First-principles data

According to rev-vdW-DF2, SiFI* → SiF* + I* on Si-terminated ZrSi₂(021) (c < a < b) has a stretched Si-I bond length in the TS geometry (bond breaking) of 3.06 Å, a modulus of the imaginary harmonic frequency of the transition structure on a rigid slab of 47 cm^-1, a net Bader charge of the adsorbate at the transition state of -0.56 e and an E_ZPE(TS) − E_ZPE(IS) of -0.01 eV. According to rev-vdW-DF2, *SiIN(CH₃)₂ → *SiN(CH₃)₂ + *I on the Si/Ti-terminated Ti₅Si₃(0001) facet (remark: the program warned about an electronic state) has a stretched Si-I bond length in the TS geometry (bond breaking) of 4.93 Å, a modulus of the imaginary harmonic frequency of the transition structure on a rigid slab of 41 cm^-1, a net Bader charge of the adsorbate at the transition state of -1.08 e and an E_ZPE(TS) − E_ZPE(IS) of -0.01 eV.